Calculated properties

[r2SCAN meta-GGA] Ag2MgSe2O6 (C2/m, monoclinic): EFG Vzz (Se) = -32.9 ×10²¹ V/m², quadrupole asymmetry parameter for selenium = 0.09